DFT results

GeSiAs2 (P63mc) by r²SCAN+rVV10 -> formation energy per atom -0.1 eV/atom
InHf4S7 (R-3m) by r2SCAN meta-GGA -> cell volume per atom 23 Å³/atom